{"compound": "Mn-Co-Ni compound Mn2CoNi", "space_group": "I-4m2, no. 119", "system": "zinc incorporated on the manganese sublattice (site 1 of 2), 1 of 16 replaced", "method": "DFT (r2SCAN)", "remark": "doubtful: it relaxed to a cell whose proportions differ from the given one's by over 8%", "DOS within ~0.4 eV of EF [states/eV per atom]": 0.717, "spin polarization P close to the Fermi level [%]": -48.07, "total magnetization of the cell [μ_B]": 74.35, "maximum spin magnetic moment on a single atom [μ_B]": 3.727}
{"compound": "trimanganese dinitride", "space_group": "I4/mmm, no. 139", "system": "selenium incorporated on the nitrogen sublattice, 1 of 16 replaced", "method": "DFT (PBEsol)", "DOS within ~0.4 eV of EF [states/eV per atom]": 0.673, "spin polarization P close to the Fermi level [%]": -4.24, "total magnetization of the cell [μ_B]": 2.54}